Q: What does r²SCAN give for CaMgCu [Pnma]?
A: The top edge of the filled d states is -2.78 eV.